crystal	space group	system	method	remark	result
a-InGaZnO4 model prepared by cooling at 3 K/ps	-	O atom (of a hydroxyl; neighbours Ga at 1.84 Å (which has 4 O), In at 2.12 Å (5 O); H at 1.004 Å; 1.0 Å from the defect) at interstitial H (charge +1; as a hydroxyl; nearest metals Ga at 2.4 Å, In at 2.6 Å, Zn at 2.7 Å, Zn at 2.7 Å and Ga at 2.9 Å)	r2SCAN ΔSCF	a learned potential made the glass; without the cell's charged background, about 0.2 eV higher per unit of positive charge	O 1s core-level shift (CLS) from the mean O binding energy in the pristine film 1.38 eV
amorphous SiO2 with 4.1 OH per nm²	-	O atom (in Cl4HOSi2; bonded to H and Si; donating an H bond to O) of the adsorbed product of the step O-Si(SiCl3)Cl2* + H2O → O-Si(SiCl3)Cl(OH)* + HCl (earlier: Si2Cl6 binds at O-H and loses Cl as HCl; SiCl3 = trichlorosilyl), coverage 0.69 per nm²	r2SCAN ΔSCF on r2SCAN+rVV10 geometries	not checked against measurements; one small patch, and a learned potential made the glass; the surface is metastable, as it has a lower form; the product may have lower forms	O 1s CLS relative to O coordinated to 2 H in an isolated H2O molecule -1.77 eV; initial-state contribution to the oxygen 1s chemical shift from oxygen with 2 bonded hydrogen neighbours in H2O vapour 0.56 eV; core-hole screening part of the O 1s CLS relative to O coordinated to 2 H in an isolated H2O molecule -2.33 eV
HfO2/Si(001)	-	O atom (bonded to 1 Si at 1.66 Å and 2 Hf at 2.17 to 2.48 Å; 1.0 Å into the amorphous HfO2 from the interface) in a stack	r2SCAN ΔSCF on HSE06 geometries	atoms' shifts narrowly missed their lab check; one small model of the interface	O 1s binding energy shift relative to the average inside the amorphous HfO2 0.79 eV
non-crystalline In–Ga–Zn oxide with [In]:[Ga]:[Zn] = 2:1:2	-	O atom (neighbours Ga at 1.83 Å (which has 4 O), Ga at 1.86 Å (5 O), Zn at 2.11 Å (5 O); 3.39 Å from the defect) at an O vacancy (charge 0; the missing O was bonded to 2 In and 2 Zn; nearest metals In at 2.0 Å, In at 2.2 Å, Zn at 2.6 Å, Zn at 3.1 Å and In at 3.7 Å)	r2SCAN ΔSCF	not checked against measurements; a learned potential made the glass; it may ionize in a larger cell	O 1s core-level shift (CLS) from the mean O binding energy in the pristine film -0.13 eV
wurtzite ZnO	#186	complex formed by a fluorine-on-oxygen substitution and a sodium-on-zinc substitution (F_O–Na_Zn), charge 0, atom: O with 3 Zn at 1.91 to 1.92 Å and 1 Na at 2.16 Å, 2.2 Å from the defect	HSE06 ΔSCF on r2SCAN geometries	such values missed their lab check	O 1s core-level shift relative to the perfect crystal -0.75 eV
nitrided SiO2 on the polar faces of 4H-SiC	-	O atom (bonded to 2 Si at 1.63 to 1.64 Å with an angle of 155°; 2.6 Å from the defect's centre; 5.4 Å into the amorphous SiO2 from the interface at the Si face (0001) of 4H-SiC) at an O vacancy (charge 0; 4.6 Å into the amorphous SiO2 from the interface at the Si face (0001) of 4H-SiC) in a stack	r2SCAN ΔSCF on HSE06 geometries	atoms' shifts narrowly missed their lab check; one small model of the interface	E_B(O 1s, with defect) − E_B(O 1s, same atom without defect) -0.29 eV
non-crystalline In–Ga–Zn oxide with [In]:[Ga]:[Zn] = 2:1:1	-	O atom (neighbours Zn at 1.89 Å (which has 4 O), Zn at 1.96 Å (4 O), In at 2.09 Å (5 O), Zn at 2.19 Å (5 O); 2.5 Å from the defect) at an O vacancy (charge +2; the missing O was bonded to 3 In and 1 Zn; nearest metals In at 2.1 Å, In at 2.4 Å, Zn at 2.5 Å, In at 2.8 Å and Zn at 3.1 Å)	LAK ΔSCF on r2SCAN geometries	not checked against measurements; a learned potential made the glass; includes a lasting rearrangement of the glass; without the cell's charged background, about 0.2 eV higher per unit of positive charge	O 1s core-level shift (CLS) from the mean O binding energy in the pristine film -0.33 eV
a-Ga2O3	-	O atom (neighbours Ga at 1.82 Å (which has 4 O), Ga at 1.87 Å (5 O), Ga at 1.94 Å (5 O); 3.14 Å from the defect) at an O vacancy (charge +2; the missing O was bonded to 3 Ga; nearest metals Ga at 1.8 Å, Ga at 2.2 Å, Ga at 2.4 Å, Ga at 2.4 Å and Ga at 3.2 Å)	HSE06 ΔSCF on r2SCAN geometries	not checked against measurements; a learned potential made the glass; includes a lasting rearrangement of the glass; without the cell's charged background, about 0.2 eV higher per unit of positive charge	O 1s core-level shift (CLS) from the mean O binding energy in the pristine film 0.34 eV